Computed values

clean (110) surface of tungsten, tetrakis(ethylmethylamido)hafnium adsorbed on a full inhibitor layer of bis(dimethylamino)dimethylsilane (bound by SiMe2(NMe2)2 → SiC4H12N* + C2H6N*; 1.3 per nm²), 1.48 nm² supercell | optB88-vdW//r²SCAN+rVV10 (remark: not checked against measurements) | energy of molecular adsorption, with negative values meaning bound: -1.07 eV
hydroxylated α-cristobalite SiO₂(101) (single silanols, 4.9 OH/nm²), N atom (in C7H13N2Zr; bonded to 2 H and Zr; accepting an H bond from O) of the adsorbed product of the step O-Zr(C5H5)(NMe2)2* + NH3 → O-Zr(C5H5)(NH2)(NMe2)* + HNMe2 (earlier: ZrCp(NMe2)3 binds at O-H and loses NMe2 as HNMe2), 0.61 nm⁻² coverage | HSE06 ΔSCF on r²SCAN+rVV10 geometries (remark: its lab check passed, but had no case like this; the product may have lower forms) | N 1s binding energy (referenced to the vacuum level of the adsorbate-free surface, calibrated to one measured line): 403.38 eV
gaseous Rh(PF3)4, name: tetrakis(trifluorophosphine)rhodium | ωB97M-V//ωB97X-D3(BJ) (remark: not checked against measurements) | vertical ionization energy: 8.13 eV | AIE: 6.82 eV | vertical electron affinity (VEA): 2.81 eV | adiabatic electron affinity: 3.88 eV | anion vertical detachment energy: 4.84 eV
oxygen vacancy near the interface of silicon (001) with HfO₂, d = 1.1 Å into a-HfO₂ from interface #1, Si(001) (upper face)/HfO₂, site CN = 2 (Hf) + 1 (Si) | r2SCAN (remark: one site in one model; shallow levels aren't counted) | thermodynamically stable charge state across the entire band gap of Si: 0.00 e
Si–N bond scission in Si(OH)₃-NHCH₃, a molecular model of SiCN, via acidic hydrolysis with H₃O⁺ in water, explicit solvation by 3 further H2O, 1 mol dm⁻³ etchant, associative mechanism as an alternative to the lowest route found | LC-ωPBE-D3(BJ)/SMD//B3LYP-D4 (remark: this method missed its lab check; ωB97M-V's Si-N barriers are far below those from measured etch rates) | Gibbs energy of activation at 25 °C taken as the largest increase from the reactants or any preceding minimum: 40.2 kJ/mol
H_i in a-In-Ga-Zn-O (In:Ga:Zn = 5:1:3), averaged over samples | r2SCAN (remark: a learned potential made the glass; not checked against measurements; the RPA puts such levels lower in energy) | energy below the CB edge at which the formation energies of the most stable +1 site and the most stable -1 site cross (hydride only for charge -1): -1.29 eV
amorphous In-Ga-Zn oxide (In:Ga:Zn = 1:1:4), Zn atom (bonded to 4 O; 3.45 Å from the defect) at an O vacancy (charge 0; the missing O was bonded to 1 In, 1 Ga and 1 Zn; nearest metals In at 1.1 Å, Zn at 1.8 Å, Ga at 2.9 Å, Zn at 3.1 Å and Zn at 3.3 Å) | r2SCAN (remark: not checked against measurements; a learned potential made the glass; with the core hole its sign may differ) | ΔE_B(Zn 1s, initial state) with respect to the pristine-film Zn average: 0.32 eV | change in the atom's initial-state Zn 1s binding energy on introducing the defect: 0.20 eV
hexagonal ScIr₃B₄ in No. 176, crystal structure from r2SCAN | HSE06 + Boltzmann transport with a constant relaxation time (remark: the same calculation in r2SCAN missed its lab check on Hall coefficients for a constant mean free path) | ordinary low-field Hall coefficient R_H for B ∥ a at 295 K (negative for electrons): 52.8 ×10⁻¹⁰ m³/C | ordinary weak-field Hall coefficient at 295 K with the field along the c axis (negative for electron-like carriers): 22.3 ×10⁻¹⁰ m³/C | ordinary Hall effect (OHE) coefficient averaged over orientations at 295 K (weak field, negative for electrons): 42.6 ×10⁻¹⁰ m³/C
glassy InGaZnO₄, O atom (bonded to 2 Ga and 2 Zn; to 2 Ga and 1 Zn without the defect; 3.40 Å from the defect) at interstitial H (charge +1; as a hydroxyl; nearest metals Zn at 2.5 Å, In at 2.6 Å, Ga at 3.0 Å, In at 3.0 Å and In at 3.2 Å) | HSE06 on r²SCAN geometries (remark: such values missed their lab check; a learned potential made the glass; includes a lasting rearrangement of the glass; the sign means little, as η is near 1) | electric quadrupole coupling constant C_Q of the O-17 nucleus: -2.56 MHz
bare amorphous HfO2, reaction HfCl4 → HfCl3* + Cl* at a full inhibitor layer of (dimethylamino)trimethylsilane (bound by SiMe3(NMe2) → SiC3H9* + C2H6N*; 0.8 per nm²), 1.19 nm² cell, gas at 10 Pa | transition-state theory on ωB97M-V//r²SCAN+rVV10 (remark: not checked against measurements; from a constrained structure, not a true saddle; one patch of a glass that a learned potential made; with estimated vibrations) | decadic logarithm of the rate coefficient in s⁻¹ for reaction out of the adsorbed state at 250 °C: 12.4
(111)-oriented bixbyite In₂O₃ with a clean surface, reaction In* + 3 CH3SH(g) → In vacancy holding 3 H + In(SCH3)3(g) at a top In atom (originally bonded to 5 O), 1.78 nm² surface cell | rev-vdW-DF2//r²SCAN+rVV10 (remark: r2SCAN+rVV10 missed its lab check on which materials etch) | overall reaction energy per atom removed: -0.53 eV
P21/c monoclinic phase of Hf₀.₅Zr₀.₅O₂ with Bi dopants at 18.8% of cation sites and charge-neutralizing O vacancies at 4.69% of sites, zero pressure, one Hf₁₃Zr₁₃Bi₆O₆₁ SQS | r²SCAN+rVV10 | effective coordination number of oxygen: 3.2 | mean bond length at O sites: 2.145 Å
[Sn(C₆H₆O₇)(OH)₂(H₂O)₂] in water, distorted octahedral, singlet, ligand bound by 1 alcohol O and 1 carboxyl O, protonated at carboxyl O ×2; ligand, in any protonation state: citrate | ωB97M-V/SMD//B3LYP-D4 with no outer waters | intrinsic atomic orbital (IAO) charge of the Sn atom: 1.97 e | intrinsic atomic orbital charge on the citrate ligand: -1.23 e | mean IAO charge of the hydroxo ligands: -0.54 e | mean q_IAO per H₂O ligand: 0.17 e | IAO charge on the most positive H: 0.451 e
gas-phase reaction SiH3(NEtMe) → SiH3(NHMe) + C2H4 | transition-state theory on ωB97M-V//PBE0-D3(BJ) (remark: not checked against measurements) | log10 k_uni (s⁻¹) in the high-pressure limit at 200 °C: -18.9 | log10 k_uni (s⁻¹) in the high-pressure limit at 300 °C: -13.3 | log10 k_uni (s⁻¹) in the high-pressure limit at 400 °C: -9.3
otherwise H-covered Si(110), band of the Si-N stretch of NH2 bonded to Si (mixed with the motion of the slab's own bonds; one mode per cell) at the reacting site after the step NH3(g) → NH2* + H* (at two bonded surface atoms (bare Si and bare Si)), 1.3 nm² cell | r²SCAN+rVV10 (remark: the product may have lower forms) | mean bond distance of the stretching bonds: 1.730 Å | interatomic force constant along the bond axis, from the Cartesian Hessian: 21.3 eV/Å² | relative weight of the specified vibration in the band: 80 %
SiHCl₃ on F-terminated monoclinic ZrO₂(-111), 18.0 F per nm², molecular adsorption, coverage 0.75 nm⁻² | r²SCAN+rVV10 (remark: not checked against measurements; the surface is metastable, as it has a lower form) | adsorption energy, negative when adsorption is favourable: -0.46 eV
SiF(CH₃)₃/Ru(0001) | optB88-vdW//rev-vdW-DF2 (remark: the same calculation in rev-vdW-DF2 missed its lab check on binding energies) | harmonic ΔG_ads at 200 °C, 10 Pa: 0.58 eV | harmonic ΔG_ads at 300 °C, 10 Pa: 0.80 eV | harmonic ΔG_ads at 400 °C, 10 Pa: 1.03 eV
unsupported 6-cation-layer slab model of the (11-20) surface of α-Al₂O₃ (corundum, R-3c), planes indexed using lattice constants 4.8, 4.8, 13.0 Å, after adsorption of 4 HF on each face of the 36 Å² cell | r²SCAN+rVV10 (remark: not checked against measurements; some molecules are loosely bound and turn easily; sensitive to the arrangement of H) | magnitude of the vacuum potential step across the slab: 0.01 eV | IE shift vs. bare film (from bulk E_v, avg. of both faces): -0.78 eV
SiMe2Cl2 adsorbed on Si0.5Ge0.5(100)-(2×1), with one H on each dimer atom, molecular adsorption, coverage 0.82 nm⁻² | HSE06-D3//r²SCAN+rVV10 (remark: not checked against measurements; one random arrangement of the alloy) | adsorption energy, negative when adsorption is favourable: -0.48 eV
the reaction SiBr2I2* → SiBrI2* + Br* on Si-terminated C49-TiSi2(021) (axes a < c < b) | r²SCAN+rVV10//rev-vdW-DF2 (remark: the same calculation in rev-vdW-DF2 missed its lab check; the path may rise further; only an estimate, as no saddle converged) | reaction barrier measured from the adsorbed reactant: 0.06 eV | E_TS relative to the gas-phase reactant: -0.50 eV
H2O adsorbed on bare Co(0001), coverage 1.19 per nm², intact | vdW-DF2 (remark: the same calculation in r2SCAN+rVV10 missed its lab check) | adsorption energy, negative when adsorption is favourable: -0.30 eV
the gas-phase reaction Ga(OEt) → GaH + MeCHO | ωB97M-V//PBE0-D3(BJ) (remark: not checked against measurements; the saddle lies below the separated products) | one-step enthalpic barrier at 298 K: 162.1 kJ/mol | ΔG‡ (298 K, 1 bar), one step: 157 kJ/mol | ΔG‡ (500 K, 1 bar), one step: 153 kJ/mol | ΔG‡ (700 K, 1 bar), one step: 149 kJ/mol
beta-Ga2O3 in C2/m, C on O's site next to Ca on Ga's site, charge 0, at a 6-fold site of Ga and a 3-fold site of O, C1 symmetry | PBEsol at r²SCAN's lattice | C–O bond length at the defect: 1.409 Å
antipolar orthorhombic (Pbca) ZrO₂ with Mo on 12.5% of the cation sites and charge-compensating vacancies on 6.25% of the cation sites, zero pressure, one Zr₂₆Mo₄O₆₄ SQS | r²SCAN+rVV10 | average QTAIM atomic charge of Mo: 2.82 e | average QTAIM atomic charge of Zr: 2.68 e | average QTAIM atomic charge of O: -1.27 e
a single Rh adatom at an A step (with a square microfacet), with Zn in every second site of its edge, of Rh(111) | transition-state theory on r²SCAN+rVV10 with PBEsol's prefactor (remark: this method missed its lab check on barriers; the slab's magnetism may be an artefact; the added element's arrangement is assumed) | Γ_edge per path for hops along the step foot at 25 °C: 0.13 s⁻¹ | Γ_edge per path for hops along the step foot at 100 °C: 71 s⁻¹ | Γ_edge per path for hops along the step foot at 250 °C: 92000 s⁻¹ | Γ_edge per path for hops along the step foot at 400 °C: 4.9e+06 s⁻¹
K adatom on free-standing monolayer 2H-MoTe₂ | r²SCAN+rVV10 (remark: depends on the cell's size; a carrier spreads over the cell; such values missed their lab check) | trap level E_t − E_v (1+/0): 0.88 eV | trap depth E_c − E_t (1+/0): 0.30 eV | defect level ε(+1/0) with respect to the vacuum level: -4.20 eV
4H-SiC in P63mc, Ti on Si's site, in its lowest form at each charge | HSE06 (remark: not checked against measurements) | relaxation volume ΔV_rel of the 0 charge state: 5.1 Å^3 | formation energy sensitivity to equibiaxial tensile strain in the (001) plane for the defect with charge 0, ∂E_form/∂ε: -166 meV/% | slope of defect formation energy vs. axial tensile strain, uniaxial stress in the [100] direction, q = 0: -65 meV/%
gaseous SnCl(NMe2)2⁺, singlet, cation of: chlorobis(dimethylamido)tin | B2GP-PLYP-D3(BJ)//ωB97X-D3(BJ) (remark: a ground state's spin is unsure) | relative electronic energy of the triplet (singlet = 0): 0.13 eV
amorphous In-Ga-Zn oxide (In:Ga:Zn = 2:1:1), In atom (with a share of the trapped electrons; neighbours O at 2.08, 2.19, 2.29, 2.49 and 2.51 Å; nearest metal Ga at 2.62 Å; 2.97 Å from the defect) at interstitial H (charge -1; as a hydroxyl; nearest metals In at 2.8 Å, In at 2.8 Å, In at 2.9 Å, In at 3.0 Å and In at 3.1 Å) | r²SCAN ΔSCF (remark: not checked against measurements; a learned potential made the glass; it may ionize in a larger cell; metals trap two of the electrons, and in HSE06 such forms are almost never as stable as charge +1; includes a lasting rearrangement of the glass; without the cell's charged background, about 0.2 eV higher per unit of positive charge) | In 3d BE shift vs. mean In BE of the defect-free film: -0.44 eV
Si–N bond cleavage by HF together with H₃O⁺ in the silicon nitride cluster model SiF₃-N(SiH₃)₂ in aqueous solution, 1 M pre-complexed etchant, +3 explicit H2O, associative route, alternative to the lowest route found | DLPNO-CCSD(T)/CBS//B3LYP-D4 plus ωB97M-V/SMD solvation (remark: this method missed its lab check; ωB97M-V's Si-N barriers are far below those from measured etch rates) | Gibbs energy of activation at 25 °C taken as the largest increase from the reactants or any preceding minimum: 53.8 kJ/mol
the gas-phase dissociative ionization e⁻ + Si(OH)(OMe)3 → Si(OMe)3 + OH⁺ + 2 e⁻ | r²SCAN-D4//ωB97X-D3(BJ) (remark: not checked against measurements) | thermochemical threshold E_th(0 K): 18.62 eV
polar orthorhombic (Pca21) ZrO2 with Mg on 3.12% of the cation sites and compensating vacancies on 1.56% of the O sites, (001) film at +2% biaxial strain, one quasi-random Zr31MgO63 cell, uniform polarization reversal with oxygen crossing the cation planes, through Pbcm | LDA (remark: not checked against measurements) | polarization switching barrier: 124.6 meV per formula unit | energy difference between the reversed and initial states at fixed dopant positions: 0.0 meV per formula unit | P_s along c (ΔP/2): 66.8 μC cm⁻²